Computed values

compound  symmetry  theory  result
Ag₂MgGeSe₄  #121  DFT (r2SCAN)  mean electron mass 0.14 electron masses
Cs₄TeS₅  #8  r2SCAN+rVV10  net moment 0.00 μB per atom
W2O3N2  P2/c  DFT (r2SCAN)  energy of formation -1.40 eV per atom
LiV2ReO9  P2  DFT (r2SCAN)  electronic permittivity 3.57; lowest optical vibration 71 cm⁻¹; highest vibration at Γ, with the longitudinal shift 1060 cm⁻¹; largest principal refractive index 2.06; largest principal Born charge of V 6.94 e